Simulation summary

We ran DFT (LDA) on the (110) TaMnFeSn surface in F4̄3m, cubic (film 12.9 angstroms in thickness) and found that its magnetic moment per atom is 0.33 μB per atom.
We ran HISS on the (100) Zr₂Ti₃Ge₄ surface in P2₁/c, monoclinic (film 13.0 angstroms in thickness) (remark: doubtful: it includes the strain energy of another functional's geometry) and found that its surface formation energy is 1.88 J m⁻².
We ran DFT-HSE06 on a thin film exposing the (111) face of niobium metal (Nb) (~11 Å thick, outermost Nb replaced by Ti) and found that its density of states within about 0.2 eV of the Fermi energy is 0.962 states/eV per atom.
We ran PET-OMat-S (machine-learned potential) on Vac_Ti⁰ in a sheet of ZrTi₂SnSe₈ (24-atom supercell, referenced to the pure elements) and found that its formation energy E_f is 4.22 eV.
We ran MVS on the (110) TiNiZnIn surface in F4̄3m, cubic (film 6.6 angstroms in thickness) and found that its density of states within about 0.2 eV of the Fermi energy is 0.743 states/eV per atom.
When VW₈Mo₄ in R3̄m, rhombohedral is calculated with DFT-r2SCAN, the density of states within about 0.4 eV of the Fermi energy is 0.443 states/eV per atom.
When TiNb₂Co₈Al in Fmm2, orthorhombic is calculated with DFT-PBEsol, the E_form is -0.29 eV per atom.
When Y₂PtTe in R3m, rhombohedral is calculated with DFT (LDA) (remark: doubtful: it includes the strain energy of another functional's geometry), the E_form is -1.26 eV per atom.
We ran DFT-r2SCAN on the (100) Ta₂InSe₂S₂ surface in Imm2, orthorhombic (film 5.1 angstroms in thickness) and found that its avg. NN distance rNN is 2.503 angstrom, its slab thickness d between the centres of the outermost atoms is 4.144 angstrom and its min. internuclear distance is 2.330 angstrom.
When the (100) MgPd₅Zn₂ surface in I4/mmm, tetragonal (film 4.1 angstroms in thickness) is calculated with vdW-DF-C09, the theoretical band gap Eg is 0.00 eV.
We ran BEEF-vdW on the (101̄0) Ni₇Cu₂ surface in P6̄2m, hexagonal (film 17.6 angstroms in thickness) and found that its density of states within about 0.2 eV of the Fermi energy is 1.535 states/eV per atom, its spin polarization P close to the Fermi level is -77.59 % and its maximum local spin moment is 0.712 μB.
We ran PET-OMAD-S (machine-learned potential) on the (100) LaIr₂GeSi surface in I4mm, tetragonal (film 8.3 angstroms in thickness) and found that its surface formation energy is 1.69 J m⁻².
We ran N12 on the (110) Pb₆S₅ surface in C2/m, monoclinic (film 5.9 angstroms in thickness) and found that its workfunction is 2.71 eV.
We ran DFT-r2SCAN on the (10-10) surface of CrPdAs in P-62m (22.4 Å film) and found that its density of states within about 0.2 eV of the Fermi energy is 0.263 states/eV per atom, its spin polarization P close to the Fermi level is 36.55 % and its maximum local spin moment is 3.768 μB.
We ran DFT (LDA) on Sb substituting for Si in Fe2GeSi in P4/mmm (1 in 8) (remark: doubtful: it includes the strain energy of another functional's geometry) and found that its substitution energy is 2.86 eV.
We ran v2-sregTM on Pt2AgS4 in I41/amd and found that its density of states within about 0.4 eV of the Fermi energy is 0.540 states/eV per atom.